Computed values

DFT (LDA) predicts that PS2 (space group P-3m1) has an average DOS within approximately ±0.4 eV of the Fermi level of 0.349 states/eV per atom. PET-MAD-S 1.6 (machine-learned potential) predicts that Nbᵢ⁰ in TaNbN (space group P3̄m1, trigonal) (24-atom host supercell, chemical potentials taken from the elemental phases) has a formation energy E_f of 8.48 eV. r2SCAN+D3(BJ) predicts that Na substituting for Ta (site 1 of 2) in SrTa4O11 (space group P6322) (1 in 8) has an energy of substitution of 14.44 eV. SevenNet-0+D3(BJ) (machine-learned potential) gives ZrHf₂Se₅S (space group Cm, monoclinic) a bulk modulus K of 33 GPa.